Calculated properties

Task: estimate the transition-state theory on r²SCAN+rVV10 result for bis(hexafluoroacetylacetonato)copper adsorbed on a full inhibitor layer of aniline (bound by aniline → C6H6N* + ½ H2; 1.9 per nm²), less one molecule per cell, on bare Ru(0001) (1.57 nm² cell) (remark: not checked against measurements; with estimated vibrations).
Answer: Arrhenius parameter Ea of molecular desorption at 250 °C 3.97 eV, log10 of the attempt frequency for molecular desorption in s⁻¹ at 250 °C 21.3, log10 of the rate constant for non-dissociative desorption in s⁻¹ at 150 °C -26.0, log10 of the rate constant for non-dissociative desorption in s⁻¹ at 250 °C -16.9 and log10 of the rate constant for non-dissociative desorption in s⁻¹ at 350 °C -10.8

Q: What does transition-state theory on optB88-vdW//r²SCAN+rVV10 give for bis(cyclopentadienyl)ruthenium adsorbed on bare Co(0001) (0.84 nm² cell) (remark: not checked against measurements; crowded by its periodic images; the adsorbed molecule has a nearly broken bond)?
A: The Arrhenius parameter Ea of molecular desorption at 250 °C is 1.26 eV, the log10 of the rate constant for non-dissociative desorption in s⁻¹ at 150 °C is 0.9, the log10 of the rate constant for non-dissociative desorption in s⁻¹ at 250 °C is 3.8, the log10 of the rate constant for non-dissociative desorption in s⁻¹ at 350 °C is 5.8 and the log10 of the rate constant for non-dissociative desorption in s⁻¹ at 450 °C is 7.1.